First-principles data

formula & system & method & remark & result \\
\hline
the reaction Mo(PF3)6* → Mo(PF3)5* + PF3* on Mo(110) & - & harmonic transition-state theory on RPBE//rev-vdW-DF2 & only an estimate, as no saddle converged; a reactant or product has no intact minimum; further bonds break past the saddle; the reactant is unbound in this method, so this means little & log10(kf/s⁻¹) at 200 °C -10.5; log10(kf/s⁻¹) at 300 °C -6.5; log10(kf/s⁻¹) at 400 °C -3.7 \\
dissociation of adsorbed CCN into adsorbed C2 and N on Ru(10-15) & - & harmonic transition-state theory on RPBE//rev-vdW-DF2 & - & log10(kf/s⁻¹) at 200 °C -3.1; log10(kf/s⁻¹) at 300 °C -0.3; log10(kf/s⁻¹) at 400 °C 1.6; 300 °C reverse rate constant per site at unit coverages, log10(k/s⁻¹) -7.8 \\
the reaction Al(CH3)BrCl* → Al(CH3)Cl* + Br* on Al-terminated Al3Ti(110) & - & harmonic transition-state theory on optB88-vdW//rev-vdW-DF2 & the same calculation in rev-vdW-DF2 missed its lab check on barriers & log10(kf/s⁻¹) at 200 °C 11.1; log10(kf/s⁻¹) at 300 °C 11.4; log10(kf/s⁻¹) at 400 °C 11.6; 300 °C reverse rate constant per site at unit coverages, log10(k/s⁻¹) 12.4; log10 of the reaction probability per gas-surface collision at 300 °C 0.0 \\
the reaction C2H2* → CHC* + H* on Rh(211) & - & harmonic transition-state theory on RPBE//rev-vdW-DF2 & - & log10(kf/s⁻¹) at 200 °C 12.4; log10(kf/s⁻¹) at 300 °C 12.6; log10(kf/s⁻¹) at 400 °C 12.7; 300 °C reverse rate constant per site at unit coverages, log10(k/s⁻¹) 7.4; log10 of the reaction probability per gas-surface collision at 300 °C 0.0 \\
MoNCl4* + H* → MoNCl3* + HCl* on the Mo/N-terminated β-Mo2N(001) surface & - & harmonic transition-state theory on r2SCAN+rVV10//rev-vdW-DF2 & the same calculation in rev-vdW-DF2 missed its lab check on barriers; the saddle is only one stage's, and another may be higher; DFT didn't follow the whole path; the saddle is mainly another motion than the bond's breaking & common logarithm of the rate constant of the forward reaction in s⁻¹ per site, at 200 °C and unit coverages -15.2; common logarithm of the rate constant of the forward reaction in s⁻¹ per site, at 300 °C and unit coverages -10.2; common logarithm of the rate constant of the forward reaction in s⁻¹ per site, at 400 °C and unit coverages -6.6; 300 °C reverse rate constant per site at unit coverages, log10(k/s⁻¹) -3.0 \\
AlHCl(ads) → AlH(ads) + Cl(ads) on Al-terminated Al3Ta(110) & - & harmonic transition-state theory on r2SCAN+rVV10//rev-vdW-DF2 & the same calculation in rev-vdW-DF2 missed its lab check on barriers; no saddle was found on the path & log10(kf/s⁻¹) at 200 °C 6.2; log10(kf/s⁻¹) at 300 °C 7.5; log10(kf/s⁻¹) at 400 °C 8.4 \\
the reaction SiCl3* → SiCl2* + Cl* on Si-terminated C54-TiSi2(111) & - & harmonic transition-state theory on optB88-vdW//rev-vdW-DF2 & the same calculation in rev-vdW-DF2 missed its lab check on barriers & log10(kf/s⁻¹) at 200 °C 10.6; log10(kf/s⁻¹) at 300 °C 10.9; log10(kf/s⁻¹) at 400 °C 11.2; 300 °C reverse rate constant per site at unit coverages, log10(k/s⁻¹) 11.8 \\
the reaction CH3C(CH2)CH3* → CH3C(CH2)CH2* + H* on N/Ti-terminated TiN(100) & - & harmonic transition-state theory on r2SCAN+rVV10//rev-vdW-DF2 & the same calculation in rev-vdW-DF2 missed its lab check on barriers & log10(kf/s⁻¹) at 200 °C 1.1; log10(kf/s⁻¹) at 300 °C 2.9; log10(kf/s⁻¹) at 400 °C 4.3; 300 °C reverse rate constant per site at unit coverages, log10(k/s⁻¹) 4.5; log10 of the reaction probability per gas-surface collision at 300 °C -6.9 \\
the reaction Al(CH3CH(CH2)CH3)I* → Al(CH3CH(CH2)CH3)* + I* on Al/Sc-terminated Al3Sc(111) & - & harmonic transition-state theory on optB88-vdW//rev-vdW-DF2 & the same calculation in rev-vdW-DF2 missed its lab check on barriers & log10(kf/s⁻¹) at 200 °C 11.9; log10(kf/s⁻¹) at 300 °C 12.1; log10(kf/s⁻¹) at 400 °C 12.1; 300 °C reverse rate constant per site at unit coverages, log10(k/s⁻¹) 11.3 \\
reaction AlH2(Me-amd)* → AlH2* + Me-amd* on Al-terminated θ-CuAl2(001) & Me-amd: N,N'-dimethylacetamidinate & harmonic transition-state theory on RPBE//rev-vdW-DF2 & DFT didn't follow the whole path & log10(kf/s⁻¹) at 200 °C 10.9; log10(kf/s⁻¹) at 300 °C 11.6; log10(kf/s⁻¹) at 400 °C 12.1; 300 °C reverse rate constant per site at unit coverages, log10(k/s⁻¹) 7.1; log10 of the reaction probability per gas-surface collision at 300 °C -4.4 \\
CH3CH(ads) → CH3(ads) + CH(ads) on IrSi(011) with Si termination, axes b < a < c & - & harmonic transition-state theory on rev-vdW-DF2 & this method missed its lab check on barriers & log10(kf/s⁻¹) at 200 °C -6.0; log10(kf/s⁻¹) at 300 °C -2.6; log10(kf/s⁻¹) at 400 °C -0.1; 300 °C reverse rate constant per site at unit coverages, log10(k/s⁻¹) -0.7 \\
loss of one H atom from adsorbed AlH2(CH2CHCH2) to the Al/Co-terminated CoAl(110) surface, leaving AlH(CH2CHCH2)* and H* & - & harmonic transition-state theory on optB88-vdW//rev-vdW-DF2 & the same calculation in rev-vdW-DF2 missed its lab check on barriers & log10(kf/s⁻¹) at 200 °C 12.1; log10(kf/s⁻¹) at 300 °C 11.9; log10(kf/s⁻¹) at 400 °C 11.8; 300 °C reverse rate constant per site at unit coverages, log10(k/s⁻¹) 13.1; log10 of the reaction probability per gas-surface collision at 300 °C 0.0 \\
the reaction SiH2Cl* → SiHCl* + H* on Co/Si-terminated CoSi2(110) & - & harmonic transition-state theory on rev-vdW-DF2 & this method missed its lab check on barriers & log10(kf/s⁻¹) at 200 °C 12.4; log10(kf/s⁻¹) at 300 °C 12.6; log10(kf/s⁻¹) at 400 °C 12.7; 300 °C reverse rate constant per site at unit coverages, log10(k/s⁻¹) 12.6 \\
reaction Mo((CH3)3CN)2* → Mo(CH3C(CH2)(CH3)N)((CH3)3CN)* + H* on Si-terminated Mo3Si(110) & - & harmonic transition-state theory on optB88-vdW//rev-vdW-DF2 & the same calculation in rev-vdW-DF2 missed its lab check on barriers & log10(kf/s⁻¹) at 200 °C 2.0; log10(kf/s⁻¹) at 300 °C 3.8; log10(kf/s⁻¹) at 400 °C 5.1; 300 °C reverse rate constant per site at unit coverages, log10(k/s⁻¹) 9.5 \\
dissociation of COH* into OH* and C* on Si-terminated RhSi(011) (MnP structure, lattice parameters b < a < c) & - & harmonic transition-state theory on rev-vdW-DF2 & this method missed its lab check on barriers & log10(kf/s⁻¹) at 200 °C 3.3; log10(kf/s⁻¹) at 300 °C 4.9; log10(kf/s⁻¹) at 400 °C 6.1; 300 °C reverse rate constant per site at unit coverages, log10(k/s⁻¹) -3.6 \\
decomposition of surface-bound RuI2 to RuI* and I* on Ru/Si-terminated CsCl-type RuSi (110) & - & harmonic transition-state theory on rev-vdW-DF2 & this method missed its lab check on barriers & log10(kf/s⁻¹) at 200 °C 6.0; log10(kf/s⁻¹) at 300 °C 7.2; log10(kf/s⁻¹) at 400 °C 8.0; 300 °C reverse rate constant per site at unit coverages, log10(k/s⁻¹) 11.0 \\
dissociation of adsorbed W(CH3)Br into adsorbed W(CH3) and Br on W(110) & - & harmonic transition-state theory on r2SCAN+rVV10//rev-vdW-DF2 & the same calculation in rev-vdW-DF2 missed its lab check on barriers & log10(kf/s⁻¹) at 200 °C 7.3; log10(kf/s⁻¹) at 300 °C 8.2; log10(kf/s⁻¹) at 400 °C 8.9; 300 °C reverse rate constant per site at unit coverages, log10(k/s⁻¹) 9.3 \\
surface reaction CH3C(O)CHO(ads) + O(ads) → CH3C(O)CO(ads) + OH(ads) on Cu(111) & - & harmonic transition-state theory on r2SCAN+rVV10//rev-vdW-DF2 & the same calculation in rev-vdW-DF2 missed its lab check on barriers & common logarithm of the rate constant of the forward reaction in s⁻¹ per site, at 200 °C and unit coverages 1.4; common logarithm of the rate constant of the forward reaction in s⁻¹ per site, at 300 °C and unit coverages 3.6; common logarithm of the rate constant of the forward reaction in s⁻¹ per site, at 400 °C and unit coverages 5.2; 300 °C reverse rate constant per site at unit coverages, log10(k/s⁻¹) 2.8 \\
the reaction TaNBr* → TaN* + Br* on N-terminated ε-TaN(10-11) & - & harmonic transition-state theory on RPBE//rev-vdW-DF2 & - & log10(kf/s⁻¹) at 200 °C 7.4; log10(kf/s⁻¹) at 300 °C 8.2; log10(kf/s⁻¹) at 400 °C 8.8; 300 °C reverse rate constant per site at unit coverages, log10(k/s⁻¹) 10.3 \\
the reaction AlH(CH3)2* + RhCl3* → AlH(CH3)2Cl* + RhCl2* on Al/Rh-terminated RhAl(110) & - & harmonic transition-state theory on optB88-vdW//rev-vdW-DF2 & the same calculation in rev-vdW-DF2 missed its lab check on barriers; a bond is so stretched that an adsorbate may be little more than its pieces; the saddle is only one stage's, and another may be higher; DFT didn't follow the whole path & common logarithm of the rate constant of the forward reaction in s⁻¹ per site, at 200 °C and unit coverages 10.9; common logarithm of the rate constant of the forward reaction in s⁻¹ per site, at 300 °C and unit coverages 11.1; common logarithm of the rate constant of the forward reaction in s⁻¹ per site, at 400 °C and unit coverages 11.2; 300 °C reverse rate constant per site at unit coverages, log10(k/s⁻¹) 4.4 \\
*Al(C2H5)3Cl + *RuCl(CO)3 → *Al(C2H5)2Cl + *Ru(C2H5)Cl(CO)3 on Al-terminated RuAl(100) & - & harmonic transition-state theory on RPBE//rev-vdW-DF2 & a pose with a barely broken bond is lower; the barrier may be too low, as DFT didn't follow the whole path; the barrier may be far too high, as the path may not begin at the reactant's lowest pose; an earlier saddle may be higher & common logarithm of the rate constant of the forward reaction in s⁻¹ per site, at 200 °C and unit coverages -11.9; common logarithm of the rate constant of the forward reaction in s⁻¹ per site, at 300 °C and unit coverages -7.4; common logarithm of the rate constant of the forward reaction in s⁻¹ per site, at 400 °C and unit coverages -4.3 \\
decomposition of surface-bound SiBr3CH3 to surface-bound SiBr3 and CH3 on silicon-terminated tetragonal MoSi2(112) & - & harmonic transition-state theory on r2SCAN+rVV10//rev-vdW-DF2 & the same calculation in rev-vdW-DF2 missed its lab check on barriers & log10(kf/s⁻¹) at 200 °C -5.5; log10(kf/s⁻¹) at 300 °C -2.2; log10(kf/s⁻¹) at 400 °C 0.1; 300 °C reverse rate constant per site at unit coverages, log10(k/s⁻¹) -13.6; log10 of the reaction probability per gas-surface collision at 300 °C -14.6 \\
the reaction SiF2* → SiF* + F* on Ir(111) & - & harmonic transition-state theory on r2SCAN+rVV10//rev-vdW-DF2 & the same calculation in rev-vdW-DF2 missed its lab check on barriers & log10(kf/s⁻¹) at 200 °C -1.2; log10(kf/s⁻¹) at 300 °C 1.2; log10(kf/s⁻¹) at 400 °C 2.9; 300 °C reverse rate constant per site at unit coverages, log10(k/s⁻¹) 11.3; log10 of the reaction probability per gas-surface collision at 300 °C 0.0 \\
cleavage of one H atom from adsorbed CNH2 to form CNH* and H* on the Sc/Si termination of ScSi(010) (axes chosen so that c < a < b) & - & harmonic transition-state theory on optB88-vdW//rev-vdW-DF2 & the same calculation in rev-vdW-DF2 missed its lab check on barriers; the program warned about an electronic state & log10(kf/s⁻¹) at 200 °C 6.1; log10(kf/s⁻¹) at 300 °C 7.4; log10(kf/s⁻¹) at 400 °C 8.4 \\
the reaction AlHI* → AlI* + H* on Al/Ir-terminated IrAl(110) & - & harmonic transition-state theory on r2SCAN+rVV10//rev-vdW-DF2 & the same calculation in rev-vdW-DF2 missed its lab check on barriers; a bond is so stretched that an adsorbate may be little more than its pieces & log10(kf/s⁻¹) at 200 °C 12.0; log10(kf/s⁻¹) at 300 °C 12.2; log10(kf/s⁻¹) at 400 °C 12.3 \\
surface reaction PtF6(ads) + H(ads) → PtF5(ads) + HF(ads) on Si-terminated PtSi(011) (lattice parameters b < a < c) & - & harmonic transition-state theory on rev-vdW-DF2 & this method missed its lab check on barriers; the path may rise further; only an estimate, as no saddle converged; further bonds break past the saddle & common logarithm of the rate constant of the forward reaction in s⁻¹ per site, at 200 °C and unit coverages 2.9; common logarithm of the rate constant of the forward reaction in s⁻¹ per site, at 300 °C and unit coverages 4.7; common logarithm of the rate constant of the forward reaction in s⁻¹ per site, at 400 °C and unit coverages 5.9; 300 °C reverse rate constant per site at unit coverages, log10(k/s⁻¹) 0.0 \\
Al(CH3)Br* ⟶ Al(CH3)* + Br* at the Al-terminated (110) facet of γ-phase TiAl & - & harmonic transition-state theory on rev-vdW-DF2 & this method missed its lab check on barriers & log10(kf/s⁻¹) at 200 °C 11.6; log10(kf/s⁻¹) at 300 °C 11.7; log10(kf/s⁻¹) at 400 °C 11.8; 300 °C reverse rate constant per site at unit coverages, log10(k/s⁻¹) 11.7 \\